r2SCAN+rVV10 run on bare InP(110) following bromine adsorption, 8.2 × 10¹⁴ cm⁻² Br added, removal of one surface atom as InBr3(g), surface area of 1.47 nm² per cell (remark: not checked against measurements; a rebuilt layer, which a real surface needn't reach; an upper bound) finished: removal energy (at the easiest site found, with any ligands taken from the surface) = 3.71 eV
HSE06//r2SCAN+rVV10 run on initially bare monoclinic ZrO2(-111), after adsorbing 3.0 HCl per nm², removal of one surface atom as H2O(g), 1.33 nm² cell (remark: not checked against measurements; a rebuilt layer, which a real surface needn't reach; an upper bound) finished: removal energy (at the easiest site found, with any ligands taken from the surface) = 1.05 eV
RPBE//r2SCAN+rVV10 run on rearranged form of bare C54-TiSi2(001), after adsorbing 23.0 F per nm², removal of one surface atom as SiF4(g), 1.57 nm² cell (remark: not checked against measurements; a rebuilt layer, which a real surface needn't reach; an upper bound; its electronic state is in doubt; r2SCAN+rVV10's magnetism here may be an artefact) finished: removal energy (at the easiest site found, with any ligands taken from the surface) = -0.45 eV
rev-vdW-DF2//r2SCAN+rVV10 run on 4H-SiC(000-1), with one H on each top C atom, after adsorbing 2.0 O per nm², removal of one surface atom as Si(g), 0.98 nm² cell (remark: not checked against measurements; a rebuilt layer, which a real surface needn't reach; an upper bound; on the hexagonally stacked one of this polytype's two terraces) finished: removal energy (at the easiest site found, with any ligands taken from the surface) = 8.93 eV